DFT results

formula  space group  system  functional  remark  lowest ω$_{opt}$(Γ) (< 0 if imaginary) [cm^-1]
TaPd$_2$Ni  P4/mmm  -2.4% biaxial strain parallel to (001)  PET-OMat-S (machine-learned potential)  -  78.86
In4As3Bi  P-43m  -  GFN1-xTB (tight binding)  -  11.65
Cs$_2$CuPbF$_6$  Fm-3m  using the Cs$_2$AgPbF$_6$ cell parameters  r²SCAN  doubtful: the result may have an error that comes from the set-up or the analysis  -1047
SnTaNbO6  Cm  -0.5% biaxial strain in the (001) plane  SevenNet-l3i5 (machine-learned potential)  -  -68.70
CsSiS$_3$  P-1  -  HISS+SOC  doubtful: the cell's symmetry or starting geometry may have kept it from a lower structure  52.58
BaBi$_2$Al$_2$O$_7$  R32  biaxially strained by +1.5% in the (0001) plane, cell otherwise fixed  r²SCAN  -  34.28
FeB  Cmcm  [100], [001] shear strain component = +2.25%  CHGNet 0.3.0 (machine-learned potential)  -  133.0
Hf2Sn3S10  P-3m1  +1.8% shear strain between [11-20] and [0001]  r2SCAN+D3(BJ)  -  12.27